Crystal  Functional  Shortest distance across [Å]  Interface dipole [eV]
orthorhombic PtO₂(110) with a face-centered cubic Ag(100) overlayer  r2SCAN+rVV10  2.25  -3.03
rhombohedral Ba₃W₂O₉(011̄2) with an orthorhombic Ni₂Si(001) overlayer  r2SCAN+rVV10  1.76  1.49
orthorhombic LaAsTe(100) with a monoclinic TaSe₃(101̄) overlayer  r2SCAN+rVV10  3.09  2.57
SnSe(100) [Pnma] with a tetragonal TaO₂(100) overlayer  r2SCAN+rVV10  2.34  1.21